{"compound": "a free-standing (010) film of 2 cation layers cut from polar orthorhombic (Pca21) Hf0.5Zr0.5O2", "system": "polar axis c, Hf and Zr in alternate planes, with 2 × (O replaced by 2 F) on each face per 27 Å² cell", "method": "r2SCAN+rVV10", "remark": "not checked against measurements; it may have no barrier to the lower form; only metastable", "surface energy σ (mean of both faces, relative to the crystal and free HF and H2O at 0 K) [J m⁻²]": -0.9, "total energy referenced to the monoclinic (P21/c) bulk crystal and isolated HF and H2O at T = 0 K [meV per cation]": -701.0, "excess energy over the most stable geometry identified for the same slab [meV per cation]": 352, "absolute value of the vacuum-level discontinuity across the film [eV]": 0.00}
{"compound": "a free-standing (110) film of 6 cation layers cut from tetragonal (P42/nmc) ZrO2", "system": "indexed on a 3.6 × 3.6 × 5.2 Å cell, with 1 HF taken up on each face per 26 Å² cell", "method": "r2SCAN+rVV10", "remark": "not checked against measurements; it may have no barrier to the lower form; only metastable", "surface energy σ (mean of both faces, relative to the crystal and free HF at 0 K) [J m⁻²]": 0.7, "total energy referenced to the bulk monoclinic (P21/c) crystal and isolated HF molecules at T = 0 K [meV per cation]": 243.1, "reaction energy per HF taken up by the bare film (negative if exothermic) [eV]": -2.436, "excess energy over the most stable geometry identified for the same slab [meV per cation]": 150}
{"compound": "isolated slab with 5 metal-atom layers built from bulk P21/c HfO2 in the (100) orientation", "system": "pristine surface", "method": "LDA on r2SCAN+rVV10 geometries", "remark": "not checked against measurements", "surface energy σ (mean of both faces) [J m⁻²]": 2.3, "excess energy over the monoclinic bulk crystal (space group P21/c) [meV per cation]": 778.7, "absolute value of the vacuum-level discontinuity across the film [eV]": 0.21}